| crystal | space group | functional | mean distance between the Lu site and its first-shell neighbors [angstrom] |
|---|---|---|---|
| LuAlO3 | Cm, #8 | DFT-PBE | 2.269 |